Simulation summary

r2SCAN molecular dynamics predicts that the recoil ejection of Br from the surface of bare buckled-dimer Ge(100)-p(2×2) + Br (1.6 nm⁻²) (T = 0 K, cell area A = 1.28 nm², outward recoil ⊥ surface, outermost Br bound to 1 surface Ge) (remark: this method missed its lab check on differences between elements' cohesive energies; from the kinematics of one elastic head-on hit from behind, so not a sputtering threshold) has a He ion energy at which the maximum energy transfer equals the threshold recoil energy of 20.8 eV, a Ne ion energy at which the maximum energy transfer equals the threshold recoil energy of 5.86 eV, an Ar ion energy at which the maximum energy transfer equals the threshold recoil energy of 4.24 eV, a Kr ion energy at which the maximum energy transfer equals the threshold recoil energy of 3.77 eV, a Xe ion energy at which the maximum energy transfer equals the threshold recoil energy of 4.01 eV and an electron beam energy at the knock-on threshold of 123 keV.
r2SCAN molecular dynamics gives the recoil ejection of F from the surface of initially clean Mo(110) with 21.5 F atoms added per nm² (T = 0 K, cell area A = 0.84 nm², outward recoil ⊥ surface, outermost F bound to 1 surface Mo) (remark: this method missed its lab check on differences between elements' cohesive energies; from the kinematics of one elastic head-on hit from behind, so not a sputtering threshold) a He ion energy at which the maximum energy transfer equals the threshold recoil energy of 9.72 eV, a Ne ion energy at which the maximum energy transfer equals the threshold recoil energy of 5.59 eV, an Ar ion energy at which the maximum energy transfer equals the threshold recoil energy of 6.39 eV, a Kr ion energy at which the maximum energy transfer equals the threshold recoil energy of 9.27 eV, a Xe ion energy at which the maximum energy transfer equals the threshold recoil energy of 12.6 eV and an electron beam energy at the knock-on threshold of 46.3 keV.
r2SCAN molecular dynamics predicts that the recoil ejection of F from the surface of initially clean Al(110) with 17.8 F atoms added per nm² (F knocked outward at 0° to the surface normal, no atom higher, 2 F-Al bonds to the substrate, 0.90 nm² supercell at 0 K) (remark: this method missed its lab check on differences between elements' cohesive energies; the fragment may still share charge with the slab where its flight was stopped; from the kinematics of one elastic head-on hit from behind, so not a sputtering threshold) has a He ion energy at which the maximum energy transfer equals the threshold recoil energy of 17.0 eV, a Ne ion energy at which the maximum energy transfer equals the threshold recoil energy of 9.81 eV, an Ar ion energy at which the maximum energy transfer equals the threshold recoil energy of 11.2 eV, a Kr ion energy at which the maximum energy transfer equals the threshold recoil energy of 16.3 eV, a Xe ion energy at which the maximum energy transfer equals the threshold recoil energy of 22.2 eV and an electron beam energy at the knock-on threshold of 78.8 keV.